DFT results

Q: What does hybrid DFT (HSE06) give for the monoclinic LuTa$_3$O$_9$(10$\bar{1}$) surface [P2$_1$/m, #11] (top layer 2 O, then Lu and O, from the bulk band edges)?
A: The ionization potential (IP) is 7.2 eV.

Task: estimate the DFT (r2SCAN) result for the (100) surface of SrCaTi2O6 [Pmc21] (ending in O over Ti, from the bulk band edges).
Answer: ionization potential (IP) 6.8 eV

Q: What does DFT (r2SCAN) give for the tetragonal Cs$_2$SrV$_4$O$_{12}$(001) surface [P4/mmm, #123] (top layer half a layer of Cs$_2$Sr, then 4 O, from the bulk band edges)?
A: The ionization potential (IP) is 6.0 eV.

Task: estimate the r2SCAN+rVV10 result for the orthorhombic Ba$_2$SnS$_4$(110) surface [Ama2, #40] (top layer S, then S and S, from the bulk band edges).
Answer: ionization potential (IP) 6.4 eV

Task: estimate the hybrid DFT (HSE06) result for the triclinic ordered Sb$_2$Se$_{2.625}$S$_{0.375}$(001) surface [P$\bar{1}$, #2] (top layer 4 Se, then 4 Sb, from the bulk band edges).
Answer: ionization potential (IP) 5.5 eV

Q: What does hybrid DFT (HSE06) give for the triclinic Ca$_2$Fe$_3$O$_8$($\bar{1}$11) surface [P$\bar{1}$, #2] (top layer O, then O and O, from the bulk band edges)?
A: The ionization potential (IP) is 7.3 eV.

Q: What does hybrid DFT (HSE06) give for the (-112) surface of NaLuP2S6 [P-1] (ending in S (out of 3 S) over S, 2 S (out of 3 S) and S, from the bulk band edges)?
A: The ionization potential (IP) is 6.8 eV.

Q: What does hybrid DFT (HSE06) give for the orthorhombic SnO(001) surface [Cmce, #64] (top layer Sn, then O, from the bulk band edges)?
A: The ionization potential (IP) is 5.4 eV.
Experiment gives SnO (P4/nmm) an ionisation energy of 4.65 eV (film, p-type, measured in air, photoelectron spectroscopy in air).

Task: estimate the hybrid DFT (HSE06) result for the trigonal Pr$_2$O$_2$Se(0001) surface [P$\bar{3}$m1, #164] (top layer O, then Pr, from the bulk band edges) (remark: 4f levels left out).
Answer: ionization potential (IP) 5.0 eV

Task: estimate the hybrid DFT (HSE06) result for the tetragonal ordered Sn$_{0.25}$Ge$_{0.5}$Si$_{0.25}$(101) surface [I$\bar{4}$2d, #122] (top layer Ge, then Sn, from the bulk band edges).
Answer: ionization potential (IP) 4.5 eV

Task: estimate the r2SCAN+U result for the (100) surface of MnSnGeO6 [P42nm] (ending in 2 O over O, from the bulk band edges).
Answer: ionization potential (IP) 7.9 eV

Task: estimate the hybrid DFT (HSE06) result for the Ruddlesden-Popper SrLa$_2$Al$_2$O$_7$(101) surface (top layer O, then La, from the bulk band edges).
Answer: ionization potential (IP) 4.8 eV